Simulation summary

| Formula | System | Theory | Remark | log₁₀ of the surface reaction rate constant k (s⁻¹) from the adsorbed state at 25 °C | log₁₀ of the surface reaction rate constant k (s⁻¹) from the adsorbed state at 250 °C | log₁₀ of the surface reaction rate constant k (s⁻¹) from the adsorbed state at 600 °C |
|---|---|---|---|---|---|---|
| (101) surface of α-cristobalite SiO2 with a single-silanol density of 4.9 nm⁻² | etch step (*CH2)SiF3 + HF(g) + H2O(g) → *CH3 + H2O(g) + SiF4(g) (HF breaking the last Si-C back bond, with H2O as the proton's relay), 1.63 nm² cell | transition-state theory on RPBE//r2SCAN+rVV10 | r2SCAN+rVV10 missed its lab check on barriers | -22.1 | -7.3 | 0.7 |